Computed values

Task: estimate the HSE06 result for a Si vacancy near the SiO2/Si0.5Ge0.5(001) interface (Si0.5Ge0.5 strained to Si) (0.9 Å into the Si0.5Ge0.5 from interface 1, at a site bonded to 1 Ge + 2 O + 1 Si) (remark: one site in one model; shallow levels aren't counted; the defect moves or rebonds away from this site).
Answer: q(EF = E_VBM), Si0.5Ge0.5 0.00 e and thermodynamically stable charge state at EF = E_CBM in Si0.5Ge0.5 -1 e

Q: What does TASK give for a Si dangling bond (backed by one Ge, one O and one Si) with As in place of the Si near the interface of HfO2/SiO2 on Si0.5Ge0.5(001) strained to Si (0.6 Å into the Si0.5Ge0.5 from interface 1, the upper (001) face of Si0.5Ge0.5 against SiO2) (remark: one site in one model; shallow levels aren't counted)?
A: The q(EF = E_VBM), Si0.5Ge0.5 is 0.00 e and the thermodynamically stable charge state at EF = E_CBM in Si0.5Ge0.5 is -2 e.